Calculated properties

InAu2Bi intermetallic (space group Amm2) | PET-OMAD-S (machine-learned potential) | VRH shear modulus G: 14.56 GPa | Hill Young's modulus E_H: 41.24 GPa | highest zone-center phonon frequency of the computed cell: 123.3 1/cm | Poisson's ratio ν_H in the Hill approximation: 0.416 | v_L (polycrystal): 2.745 km s⁻¹ | polycrystalline shear wave velocity: 1.040 km s⁻¹